Simulation summary

We ran optB88-vdW//rev-vdW-DF2 on the reaction Rh(EtCp)(cod)* → Rh(cyclo[CCH2CH2CHCHCH2CH2CH])(EtCp)* + H* on Rh(211) precovered with 1.1 (EtCp) per nm² (1.78 nm² cell, cod: 1,5-cyclooctadiene) (remark: the same calculation in rev-vdW-DF2 missed its lab check on clean surfaces' barriers; DFT didn't follow the whole path) and found that its transition-state energy referenced to the vapor-phase reactant is -2.19 eV.